bare Cu(111), Cu atom (in C10H14CuO4; bonded to 2 O and C, and to 3 Cu of the surface) of the adsorbed product of the step Cu(acac)2 → Cu(acac)* + acac*, coverage 1.14 per nm² by r2SCAN on r2SCAN+rVV10 geometries (remark: the product may have lower forms) => Cu Bader charge (ground state) 0.52 e, Bader charge on Cu in the core-hole state, including the charge of the hole 0.97 e, Bader electron gain ΔN of the adsorbate in response to core ionization (overestimates the transferred charge) 0.64